| crystal | case | functional | remark | result |
|---|---|---|---|---|
| clean Ru(0001) | hydridodimethylaluminium adsorbed, 1.01 nm² cell | r2SCAN+rVV10 | - | molecular ΔE_ads (negative for binding) -2.99 eV |
| TiN(111) capped by 1 ML O in the next-layer N positions, with one in three O bearing H | reaction Ru(acac)2(CO)2 → Ru(acac)2(CO)* + CO (Ru(acac)2(CO)2 = bis(acetylacetonato)dicarbonylruthenium), 1.62 nm² cell, gas at 10 Pa | transition-state theory on r2SCAN+rVV10 | this method missed its lab check on sticking probabilities; the saddle may be that of another motion; with estimated vibrations | log10 of the first-order pre-exponential factor for reaction of the adsorbed species in s⁻¹ at 250 °C 11.1; log10 of the rate constant from the adsorbed state in s⁻¹ at 250 °C -7.8 |
| amorphous WO3 surface bearing 4.1 OH groups per square nanometer, a model of the native oxide on W metal | reaction O-H* + MoO2Cl2 → O-MoO2Cl* + HCl at a full inhibitor layer of 3-hexyne (bound by hexyne + H* → C6H11*; 2.7 per nm²), less one molecule per cell,, 1.46 nm² cell | r2SCAN+rVV10 | one patch of a glass that a learned potential made | reacting H···Cl separation at the transition state 1.46 Å; reacting Mo···O separation at the transition state 1.94 Å; reacting O···H separation at the transition state 1.29 Å; reacting Mo···Cl separation at the transition state 2.89 Å |
| bare cubic TaN(100), distorted | reaction Hf(NMe2)4 → C8H23HfN4* + H* (by C-H scission, with the H going to the surface's N; Hf(NMe2)4 = tetrakis(dimethylamido)hafnium), 1.54 nm² cell, gas at 10 Pa | transition-state theory on r2SCAN+rVV10 | this method missed its lab check on sticking probabilities; a structure isn't fully relaxed; includes a rearrangement of the surface; the ideal slab's distortion is peculiar to this cell; with estimated vibrations | log10 of the first-order pre-exponential factor for reaction of the adsorbed species in s⁻¹ at 250 °C 11.3; log10 of the rate constant from the adsorbed state in s⁻¹ at 250 °C -1.5 |
| amorphous SiO2 with 4.1 OH/nm² | reaction O-[C10H23Si]* + MoO2Cl2 → O-MoOCl2(O[C10H23Si])* at a full inhibitor layer of (dimethylamino)dimethyl(octyl)silane (bound by SiMe2(nOct)(NMe2) + H* → SiC10H23* + C2H7N; 2.8 per nm²), 1.45 nm² cell | HSE06-D3(BJ)//r2SCAN+rVV10 | not checked against measurements; one patch of a glass that a learned potential made; the slab has a lower form | E(adsorbed products) − E(separated reactants) -0.20 eV |
| clean Cu(111) | reaction RuO4 → RuO4* (between the inhibitors) at a full inhibitor layer of butyltrihydroxysilane (bound by Si(nBu)(OH)3 → SiC4H11O3* + ½ H2; 5.4 per nm²), less one molecule per cell,, 1.48 nm² cell | r2SCAN+rVV10 | not checked against measurements; the inhibitors move aside, over an unknown barrier; the reference layer relaxed to a lower form | E(adsorbed products) − E(separated reactants) -2.28 eV |
| amorphous Al2O3 with 7.2 OH/nm² | reaction GaCl3 → GaCl2* + Cl* at a full inhibitor layer of aniline (bound by aniline + OH* → C6H6N* + H2O; 4.5 per nm²), 1.11 nm² cell | r2SCAN+rVV10 | not checked against measurements; one patch of a glass that a learned potential made; the slab has a lower form | E_TS relative to the separated reactants 0.43 eV; activation barrier from the adsorbed state 1.08 eV; ΔE_TS, inhibited minus uninhibited surface, each at its best site 2.25 eV |
| aminated monoclinic HfO2(001), with 3.8 bridging NH2 and 3.8 bridging OH per nm² | reaction O-H* + Ru(EtCp)2 → O-Ru(EtCp)* + EtCpH (Ru(EtCp)2 = bis(ethylcyclopentadienyl)ruthenium), 1.06 nm² cell, gas at 10 Pa | transition-state theory on ωB97M-V//r2SCAN+rVV10 | not checked against measurements; the slab has a lower form | −k_B d ln k_des/d(1/T) of the gaseous product at 250 °C 0.76 eV; log10 of the desorption rate constant of the gaseous product in s⁻¹ at 250 °C 11.2 |
| Ge(100)-(2×1):H with one H per dimer atom | reaction MoOCl4 → MoOCl3* + Cl*, 1.28 nm² cell, gas at 10 Pa | transition-state theory on HSE06-D3(BJ)//r2SCAN+rVV10 | r2SCAN+rVV10 missed its lab check on sticking probabilities; an electron probably moves on adsorption; its electronic state is in doubt; the saddle may be that of another motion; with estimated vibrations | log10 of the rate constant from the adsorbed state in s⁻¹ at 250 °C 5.0 |
| clean W(110) | reaction [C6H12BO2]* + HfCl4 → Cl* + [C6H12BO2]HfCl3* at a full inhibitor layer of pinacolborane (bound by HBpin → BC6H12O2* + ½ H2; 2.7 per nm²), 1.48 nm² cell, gas at 10 Pa | transition-state theory on rev-vdW-DF2//r2SCAN+rVV10 | not checked against measurements; from a constrained structure, not a true saddle; the top may be a constrained point on the way into the layer; with estimated vibrations | log10 of the rate constant from the adsorbed state in s⁻¹ at 250 °C -10.1 |
| model Ru native oxide: disordered RuO2 overlayer on Ru(0001), 3.8 OH per nm² | reaction Hf(MeCp)2Me2 → Hf(MeCp)2Me* + Me* (Hf(MeCp)2Me2 = dimethylbis(methylcyclopentadienyl)hafnium), 1.57 nm² cell, gas at 10 Pa | transition-state theory on rev-vdW-DF2//r2SCAN+rVV10 | this method missed its lab check on sticking probabilities; its electronic state is in doubt; no saddle was found; one patch of a glass that a learned potential made; the product can fall back, so it assumes a further step that takes 1 s | log10 of the net rate per site in s⁻¹ at 150 °C, ignoring competing reactions 4.1; log10 of the net rate per site in s⁻¹ at 250 °C, ignoring competing reactions 4.1; log10 of the net rate per site in s⁻¹ at 350 °C, ignoring competing reactions 2.1; log10 of the net rate per site in s⁻¹ at 450 °C, ignoring competing reactions -0.3 |
| a-Si3N4 with 4.3 NH2/nm² and 4.3 NH/nm² | reaction [C6H12BO2]* + Ru(tmm)(CO)3 → [C6H12BO2]Ru(tmm)(CO)2* + CO (Ru(tmm)(CO)3 = tricarbonyl(trimethylenemethane)ruthenium) at a full inhibitor layer of pinacolborane (bound by HBpin + H* → BC6H12O2* + H2; 1.7 per nm²), less one molecule per cell,, 1.16 nm² cell | optB88-vdW//r2SCAN+rVV10 | not checked against measurements; its edge-sharing tetrahedra may be unusually reactive; one patch of a glass that a learned potential made; the slab has a lower form | E_TS relative to the separated reactants 1.02 eV; activation barrier from the adsorbed state 2.00 eV; E(adsorbed products) − E(separated reactants) 0.74 eV; overall reaction energy, separated reactants to separated products 0.95 eV |
| clean Mo(110) | reaction MoO2Cl2 → MoOCl2* + O* at a full inhibitor layer of 1-octanethiol (bound by OctSH → C8H17S* + ½ H2; 5.9 per nm²), less one molecule per cell,, 1.54 nm² cell | r2SCAN+rVV10 | not checked against measurements; the inhibitors move aside, over an unknown barrier; the reference layer relaxed to a lower form; the top may be a constrained point on the way into the layer | E_TS relative to the separated reactants -0.12 eV; ΔE_TS, inhibited minus uninhibited surface, each at its best site 5.04 eV |